hybrid DFT (HSE06) run on MgZnO2 in Pmc21, Cu on Mg's site, an ordered alloy (remark: less sure for a partly filled d or f shell; the host's gap may be too narrow; this method missed its lab check) finished: charge-state transition level (+/0) referenced to the VBM = 0.68 eV, charge-state transition level (+/0) under the CBM = 3.19 eV, charge-state transition level (0/-) referenced to the VBM = 3.46 eV, charge-state transition level (0/-) under the CBM = 0.41 eV
LAK on r2SCAN geometries run on non-crystalline In2O3, O atom (bonded to 3 In; 3.77 Å from the defect) at an O vacancy with one H 2.8 Å away (charge -1; as H on metal; the missing O was bonded to 4 In; the metals nearest to the vacant site are In at 1.8 Å, In at 2.1 Å, In at 2.1 Å, In at 2.6 Å and In at 3.7 Å) (remark: such values missed their lab check; a learned potential made the glass; it may ionize in a larger cell; metals trap two of the electrons, and in HSE06 such forms are almost never as stable as charge +1) finished: ¹⁷O quadrupolar coupling constant C_Q = 3.96 MHz
r2SCAN+rVV10 run on amorphous InGaZnO4 surface with OH at an areal density of 6.9 nm⁻², surface O atom (bonded to Zn and 2 Ga, and to Ta of the adsorbate; 0.6 Å below the adsorbate-free surface's top heavy atom) beside the adsorbed product of the step O-H* + O-Ta(NtBu)(NEt2)2* → (O)2Ta(NtBu)(NEt2)* + HNEt2 (earlier: Ta(NtBu)(NEt2)3 binds at O-H and loses NEt2 as HNEt2), adsorbate coverage of 0.86 per nm² (remark: one small patch, and a learned potential made the glass; the surface is metastable, as it has a lower form; the product may have lower forms) finished: O-Zn bond distance = 1.90 Å, length of the shortest oxygen–gallium bond = 1.93 Å, longest O–Ga bond = 1.95 Å, d(O–Ta_ads) = 2.50 Å
r2SCAN+rVV10 run on α-cristobalite SiO2(101) with a surface NH2 density of 4.9 nm⁻², Cl atom (bonded to Hf; one of 4 alike) of intact adsorbed HfCl4, adsorbate coverage of 0.61 per nm² (remark: one of several forms of this termination; the surface is metastable, as it has a lower form) finished: Cl-Hf bond distance = 2.40 Å, vertical offset Δz from the highest non-H atom of the pre-adsorption surface = 0.8 Å